Simulation summary

Within DFT-r2SCAN, Tl2MnScO6 (space group P1) is found to have a V/N of 12.3 Å³/atom.
Y2Al2Sn (space group Cmmm) was studied in DFT-r2SCAN, where its V/N equals 23.0 Å³/atom.
Tl3Tm3NpS8 (space group R-3m) was studied in r²SCAN+rVV10, where its V/N equals 26.7 Å³/atom.
Within r²SCAN+rVV10, Cs2Na3I5 (space group C2/m) is found to have a V/N of 42.1 Å³/atom.
Within r²SCAN+rVV10, Ag2PbCuBr6 (space group P1) is found to have a V/N of 27.5 Å³/atom.
NaU2Se6 (space group Immm) was studied in r²SCAN+rVV10, where its V/N equals 25.4 Å³/atom.
Within DFT-r2SCAN, Ac2ZrN2S2 (space group I4/mmm) is found to have a V/N of 20.5 Å³/atom.
Na6O(PO4)Br (space group F-43m) was studied in DFT-r2SCAN, where its V/N equals 15.9 Å³/atom.